magnesium hydroxyfluoride in Pnma by G0W0 from r2SCAN (remark: a lower bound) → lifetime of electrons 15 eV above the conduction bottom by G0W0 32.91 fs